Computed values

monoclinic yttrium indium hafnium telluride YInHfTe₅ (P2₁/m) | r2SCAN | D_calc 5.85 g/cm³ | ΔE vs. competing phases 31 meV atom⁻¹ | cohesive energy per atom 4.04 eV/atom